Computed values

HSE06 predicts that Ta3OsRu2Fe3Zn3 in Imm2 has a calculated band gap E$_{g}$ of 0.0 eV.
HSE12s gives β-PbO2 in P42/mnm (-2.4% biaxial strain in the (100) plane) a calculated band gap E$_{g}$ of 1.1 eV. As measured, unstrained PbO2 (β, P42/mnm) has an optical gap of 1.7 eV.